Simulation summary

Compound	Symmetry	Case	Theory	Remark	Result	measured
Fe2MoNi2	C2/m	-	GGA-PBE	-	formation energy 0.06 eV per atom	-
MoSeTe	P-3m1	-	rSCAN	-	computed band gap 0.55 eV	-
GeSSe	P3m1	-	MACE-MPA-0+D3(BJ) (machine-learned potential)	-	bulk modulus 44 GPa	-
GeSb2S4	R3m	Pb-for-Sb substitution (site 1 of 2), 1 out of 8	DFT-LDA	-	computed widest gap near the Fermi level 0.294 eV; computed gap between filled and empty levels 0.000 eV	-
Nb2CN	P3m1	(11-20) surface, 9.8 Å film	GGA-PBEsol	-	mean distance to the nearest neighbour 2.005 Å; distance between the film's outermost nuclei 8.207 Å; shortest distance between two atoms 1.959 Å	-
FeCoPd intermetallic	I4mm	(110) slab, film 9.7 angstroms in thickness	GGA-PBEsol	-	mean distance to the nearest neighbour 2.410 Å; distance between the film's outermost nuclei 7.717 Å; shortest distance between two atoms 2.289 Å	-
tungsten molybdenum oxide WMoO6	P4mm	Ta-for-W substitution, 1 out of 4	LAK	doubtful: it includes the strain energy of another functional's geometry	substitution energy -0.72 eV	-
L12 MnPt3	-	neutral H in an interstitial position, manganese-rich, 32 atoms/cell	PET-OMat-S (machine-learned potential)	-	formation energy 0.45 eV	-
Ti2Ag	I4/mmm	(110) surface, 16.1 Å film	EAM (force field)	-	surface energy 1.27 J/m²	-
cesium vanadium bromide CsVBr3	P63/mmc	(11-20) slab, film 7.5 angstroms in thickness	GGA-PBEsol	not the ground state	ionization energy 3.01 eV	-
Ca3Ga8	C2/m	Pb substituting for Ga (site 2 of 4), 1 in 24	GGA-PBEsol	-	substitution energy 0.71 eV	-
HfZrSi2	Pmn21	(100) surface, 3.8 Å film	GGA-PBEsol	-	surface energy 2.15 J/m²	-
r-BN	R3m	sheet, 3 layers	DFT-LDA	doubtful	electron affinity 1.87 eV	BN (cubic, F-43m): electron affinity -0.3 eV
CsK4 intermetallic	C2/m	(010) slab, film 7.4 angstroms in thickness	DFT-LDA	-	work function 2.43 eV	-
TiCu intermetallic	P-6m2	(11-20) slab, film 6.6 angstroms in thickness	DFT-LDA	doubtful: it includes the strain energy of another functional's geometry	surface energy 2.22 J/m²	-
TaZrCu	I4mm	(100) surface, 5.8 Å film	r2SCAN+SOC	-	density of states within about 0.2 eV of the Fermi level 1.007 states/eV per atom	-